Computed values

r2SCAN predicts that bcc tungsten has a formation energy per atom of 0.00 eV per atom.
r2SCAN gives Na₂PdF₄ (space group #14) a formation energy per atom of -2.34 eV per atom.
r2SCAN gives KPaO3 (space group Pm-3m) a formation energy per atom of -3.38 eV per atom.
r2SCAN gives Ba₃Ca₃InBi₂ (space group #189) a formation energy per atom of -0.86 eV per atom.